Calculations on a single Ti adatom on graphene (unreacted with the surface) with rev-vdW-DF2 (remark: the same calculation in r2SCAN+rVV10 missed its lab check) yield an atomic binding energy to the surface, referenced to the atom in vacuum (positive if bound) of 1.78 eV.
With r2SCAN+rVV10, we obtain for a single Al atom adsorbed on clean NiAl(110) (not reacted with the substrate) (remark: this method missed its lab check) an atomic binding energy to the surface, referenced to the atom in vacuum (positive if bound) of 3.46 eV.
With HSE06+D3(BJ)//r2SCAN+rVV10, we obtain for a single Al atom adsorbed on clean MgO(100) (not reacted with the substrate) (remark: the same calculation in r2SCAN+rVV10 missed its lab check) an atomic binding energy to the surface, referenced to the atom in vacuum (positive if bound) of 1.52 eV.
Calculations on an isolated Al atom on a single WSe2 layer (not reacted with the substrate) with rev-vdW-DF2 (remark: the same calculation in r2SCAN+rVV10 missed its lab check) yield an atomic binding energy to the surface, referenced to the atom in vacuum (positive if bound) of 1.07 eV.
With RPBE, we obtain for an Ag adatom on Mo(110) (not reacted with the substrate) (remark: the same calculation in r2SCAN+rVV10 missed its lab check) an atomic binding energy to the surface, referenced to the atom in vacuum (positive if bound) of 2.25 eV.
Calculations on an isolated Cu atom on 2×1-reconstructed Ge(100) with each dimer atom capped by one H (not reacted with the substrate) with r2SCAN+rVV10 (remark: this method missed its lab check; an atom lies within the surface) yield an atomic binding energy to the surface, referenced to the atom in vacuum (positive if bound) of 1.97 eV.
Calculations on a single Al adatom on bare monoclinic HfO2(-111) (unreacted with the surface) with HSE06+D3(BJ)//r2SCAN+rVV10 (remark: the same calculation in r2SCAN+rVV10 missed its lab check; rests on an intact structure that is metastable against reacting with the surface) yield an atomic binding energy to the surface, referenced to the atom in vacuum (positive if bound) of 2.37 eV.
Calculations on one Re atom adsorbed on the bare (0001) surface of α-Al2O3 (not reacted with the substrate) with r2SCAN+rVV10 (remark: this method missed its lab check) yield an atomic binding energy to the surface, referenced to the atom in vacuum (positive if bound) of 1.70 eV.
With r2SCAN+rVV10, we obtain for a single Pd atom adsorbed on clean TiN(100) (not reacted with the substrate) (remark: this method missed its lab check; the program warned about an electronic state) an atomic binding energy to the surface, referenced to the atom in vacuum (positive if bound) of 2.83 eV.
Calculations on a single Ru adatom on bare InP(110) (including any reaction with the surface) with rev-vdW-DF2 (remark: the same calculation in r2SCAN+rVV10 missed its lab check; an atom lies within the surface; it reacts with the surface, and a lower structure may well be missing) yield an atomic binding energy to the surface, referenced to the atom in vacuum (positive if bound) of 4.93 eV.
Calculations on a single Ag adatom on bare GaN(10-10) (unreacted with the surface) with rev-vdW-DF2 (remark: the same calculation in r2SCAN+rVV10 missed its lab check) yield an atomic binding energy to the surface, referenced to the atom in vacuum (positive if bound) of 1.46 eV.
Calculations on a single Sb adatom on monolayer h-BN (not reacted with the substrate) with HSE06+D3(BJ)//r2SCAN+rVV10 (remark: the same calculation in r2SCAN+rVV10 missed its lab check) yield an atomic binding energy to the surface, referenced to the atom in vacuum (positive if bound) of 0.24 eV.
With rev-vdW-DF2, we obtain for a single Mo adatom on α-cristobalite SiO2(101) with 4.9 F per nm² (unreacted with the surface) (remark: the same calculation in r2SCAN+rVV10 missed its lab check; rests on an intact structure that is metastable against reacting with the surface) an atomic binding energy to the surface, referenced to the atom in vacuum (positive if bound) of 0.20 eV.
Calculations on a single Pt atom adsorbed on clean TaC(100) (not reacted with the substrate) with r2SCAN+rVV10 (remark: this method missed its lab check) yield an atomic binding energy to the surface, referenced to the atom in vacuum (positive if bound) of 5.07 eV.
With r2SCAN+rVV10, we obtain for an adsorbed Ni monomer on the clean (001) surface of beta-Mo2N (not reacted with the substrate) (remark: this method missed its lab check; the slab's magnetism may be an artefact) an atomic binding energy to the surface, referenced to the atom in vacuum (positive if bound) of 4.05 eV.
Calculations on a single Cu adatom on bare β-Si3N4(0001) (unreacted with the surface) with HSE06+D3(BJ)//r2SCAN+rVV10 (remark: the same calculation in r2SCAN+rVV10 missed its lab check; the surface is metastable, as it has a lower form) yield an atomic binding energy to the surface, referenced to the atom in vacuum (positive if bound) of 3.21 eV.